Computed values

r2SCAN meta-GGA run on CaCu2Al3 [P6/mmm] finished: magnitude of the Cu quadrupole coupling constant = 4.81 MHz, highest ν_NQR(Cu) = 2.41 MHz, electric field gradient V_zz at Al = -1.01 ×10²¹ V/m², η of the EFG at Al = 0.40, magnitude of the Al quadrupole coupling constant = 3.58 MHz, highest ν_NQR(Al) = 1.04 MHz
r2SCAN meta-GGA run on CaPtAl4Ge2 [R-3m] finished: magnitude of the Ge quadrupole coupling constant = 4.56 MHz, highest ν_NQR(Ge) = 0.761 MHz
r2SCAN meta-GGA run on Zr2Mn [P-3m1] finished: magnitude of the Mn quadrupole coupling constant = 25.4 MHz, highest ν_NQR(Mn) = 7.62 MHz
r2SCAN meta-GGA run on La4Zn2O [I4/mmm] finished: magnitude of the O quadrupole coupling constant = 1.80 MHz, highest ν_NQR(O) = 0.539 MHz
r2SCAN meta-GGA run on TiInBi [Ima2] finished: magnitude of the In quadrupole coupling constant = 542 MHz, highest ν_NQR(In) = 89.5 MHz, electric field gradient V_zz at Bi = -44.5 ×10²¹ V/m², η of the EFG at Bi = 0.18, magnitude of the Bi quadrupole coupling constant = 454 MHz, highest ν_NQR(Bi) = 75.4 MHz
r2SCAN meta-GGA run on CsLa(NH2)4 [Cc] finished: magnitude of the La quadrupole coupling constant = 15.0 MHz, highest ν_NQR(La) = 3.10 MHz
r2SCAN meta-GGA run on LaY14Mg [Amm2] finished: magnitude of the Mg quadrupole coupling constant = 1.99 MHz, highest ν_NQR(Mg) = 0.570 MHz
r2SCAN meta-GGA run on La2CrNpS6 [P21/c] finished: magnitude of the Cr quadrupole coupling constant = 5.84 MHz, highest ν_NQR(Cr) = 3.00 MHz